Computed values

When the Ca-Ni-Ru compound CaNiRu in Imma is calculated with r2SCAN, the formation energy per atom is -0.04 eV atom⁻¹.
When the barium lutetium oxide Ba3Lu2O7 in I4/mmm is calculated with r2SCAN, the volume-specific absorption cross-section σ_abs/V of a small sphere in H₂O (400–700 nm) is 14 μm²/μm³ and the volume-specific absorption cross-section σ_abs/V of a small sphere in H₂O (700–1350 nm) is 24 μm²/μm³.
We ran r2SCAN on the Mössbauer hyperfine parameters of 193Ir in Ti-Ir-Al compound TiIr6Al5 in Immm and found that its mean isomer shift δ with respect to metallic iridium is -0.19 mm/s.
When NbSeCl3 in P2/c is calculated with r²SCAN+rVV10, the C44 is 7.0 GPa, the C55 is 9.7 GPa, the C66 is 1.5 GPa, the C15 is -1.1 GPa, the C25 is -0.3 GPa and the C35 is -7.9 GPa.
We ran r²SCAN+rVV10 on LaGdPI2 in P3m1 and found that its formation energy per atom is -1.77 eV atom⁻¹.
We ran r2SCAN on Ba2NiIrGa6 in R-3m and found that its maximum ρλ over the transport axes is 35.0 ×10⁻¹⁶ Ω m².
We ran r2SCAN on the La-Ni-Rh-Zn compound La2NiRhZn4 in Amm2 and found that its nearest-neighbour bond length d(Ni–Zn) is 2.53 angstrom, its nearest-neighbour bond length d(La–Rh) is 2.62 angstrom, its nearest-neighbour bond length d(Rh–Zn) is 2.62 angstrom and its nearest-neighbour bond length d(La–Ni) is 2.64 angstrom.
When the La-Pt-Ga compound La2Pt3Ga in Fmmm is calculated with r2SCAN, the zz component of the Ga electric-field-gradient tensor in its principal axis system is 13.7 ×10²¹ V/m², the η of the EFG at Ga is 0.12, the Ga NQCC (absolute value) is 56.7 MHz and the highest Ga NQR frequency is 28.4 MHz.
We ran r2SCAN on the iridium sulfide IrS2 in Pnma and found that its hole mass along the b-axis is 0.79 m_e, its hole effective mass along [100] is 1.4 m_e and its hole effective mass along c is 3.4 m_e.
We ran r2SCAN on PbSiF6 in R-3m and found that its number of electrons in occupied 6s states per Pb atom is 1.9, its Pb 6s-band center vs. VBM (occupied states) is -3.52 eV, its number of electrons in occupied 6p states per Pb atom is 0.6, its Pb 6p-band center vs. VBM (occupied states) is -3.22 eV, its number of electrons in occupied 3p states per Si atom is 0.6 and its Si 3p-band center vs. VBM (occupied states) is -4.43 eV.
We ran r2SCAN on the palladium gold telluride Pd4AuTe in Cmmm and found that its ħω_p (intraband, unscreened) is 4.95 eV, its smallest principal value of unscreened ħω_p is 4.59 eV, its −Re(ε)/Im(ε) at a wavelength of 633 nm is 0.34, its αs (opaque sample) is 36 %, its luminous transmittance of a 10 nm thick film is 23 % and its width of the energy range where the principal components of Re ε differ in sign is 0.00 eV.
When the lanthanum palladium gallium germanide La2PdGa3Ge4 in P-4m2 is calculated with r2SCAN, the volume is 20.6 Å^3/atom.